* AlSb (aluminum antimonide) (space group F-43m, No. 216), PKA on the Al sublattice, bonded to 4 Sb, 144-atom cell at 0 K, kicked along [1 1 0.17], 28° from pointing at a bonded neighbour, on a line that passes 0.5 Å from the Al atom 4.3 Å ahead: r2SCAN molecular dynamics (remark: not checked against measurements) threshold displacement energy (for any lasting damage) 15.0 eV, threshold displacement energy (for a Frenkel pair, not necessarily of the struck atom) 16.4 eV
* BN (boron nitride), PKA on the N sublattice, hexagonal BN structure, bonded to 3 B, 192-atom cell at 0 K, at r2SCAN+rVV10's lattice, kicked about 3° off [0001], 88° from pointing at a bonded neighbour, on a line that passes 0.2 Å from the B atom 3.2 Å ahead: r2SCAN molecular dynamics (remark: not checked against measurements) threshold displacement energy (for any lasting damage) 31.1 eV, threshold displacement energy (for a Frenkel pair, not necessarily of the struck atom) 31.1 eV
* WSe2 (tungsten diselenide), PKA on the Se sublattice, 2H polytype, bonded to 3 W, 150-atom cell at 0 K, at r2SCAN+rVV10's lattice, kicked about 3° off [10-10], 65° from pointing at a bonded neighbour, on a line that passes 1.5 Å from the W atom 3.9 Å ahead: r2SCAN molecular dynamics (remark: not checked against measurements) threshold displacement energy (for any lasting damage) 49.1 eV, threshold displacement energy (for a Frenkel pair, not necessarily of the struck atom) 49.1 eV